{"compound": "Rh(CH2CHCH2)(CO)2 adsorbed on Si-terminated MnP-type RhSi(011) (axes b < a < c) precovered with 7.6 CH3 per nm²", "system": "1.58 nm² cell", "method": "rev-vdW-DF2", "remark": "the layer rearranges into a higher form than its reference, and a lower one may exist; the search may have missed a lower arrangement of the layer", "shortest bond from adsorbate Rh to surface Si [Å]": 2.39, "shortest bond from adsorbate Rh to surface Rh [Å]": 2.74, "shortest bond from adsorbate C to surface Si [Å]": 1.94, "shortest bond from adsorbate C to surface Rh [Å]": 2.07, "longest Rh-C bond length within the adsorbate [Å]": 2.29, "longest C-C bond length within the adsorbate [Å]": 1.50}